Formula & Symmetry & Functional & Minimum optical phonon frequency ω_min at the Γ point (imaginary modes negative) [cm^-1] \\
\hline
PtTa & P4/mmm, #123 & PBEsol & 119.1 \\
TaNb5Ru6 & Immm & MACE-MPA-0 (machine-learned potential) & 80.24 \\
SrSiAs2 & I-42d, #122 & PBEsol & 68.70 \\
Fe7Zr6 & R-3m, #166 & EAM (force field) & 94.70 \\
SnRh3 & Pm-3m, #221 & PET-OMAD-S (machine-learned potential) & 131.2 \\
IrFe7 & I4/mmm, #139 & PBEsol & 153.4 \\
ZnRuO4 & P2/c, #13 & SevenNet-0 (machine-learned potential) & 95.86 \\
SnZnY2 & P21/m, #11 & PBEsol & 62.65 \\
RhTiAs & P-62m, #189 & PBEsol & 79.08 \\
Co4CaAs2 & P42/mnm, #136 & PBEsol & 137.5 \\
CuNi2Co & P4/mmm, #123 & PET-OMat-S (machine-learned potential) & 142.1 \\
Cu2Ag5 & R-3m, #166 & PBEsol & 36.00 \\
BiAsS3 & Pnma & PBEsol & 12.30 \\
K2CsAt3 & P-3m1, #164 & PBEsol & 30.54 \\
Pb6MgS7 & C2/m, #12 & PBEsol & -98.28 \\
SnRu5Sc6 & Immm, #71 & PET-OMat-S (machine-learned potential) & 86.22 \\